Compound & Symmetry & Case & Method & Remark & Result \\
\hline
In$_2$Al$_2$PAs$_3$ & P3m1 & +2.4% biaxial strain in the (10-10) plane & HSE06 & - & volume per atom 25.7 Å3/atom \\
Sr$_3$MgCo$_2$O$_6$ & C2 & - & r²SCAN+rVV10 & not the ground state & magnetic moment per atom 0.50 Bohr magnetons per atom \\
Mg$_5$PdZn & P4/mmm & - & SG4 & - & N(E) within ~0.2 eV of E$_F$ 0.376 states/eV per atom; VRH shear modulus G 28.84 GPa; E$_{Hill}$ 73.12 GPa; elastic stiffness c11 98.75 GPa; elastic stiffness c12 21.86 GPa; elastic stiffness c13 41.50 GPa \\
Mg$_2$Y$_2$AgAu$_3$ & I4mm & - & LDA & - & volume per atom 19.4 Å3/atom \\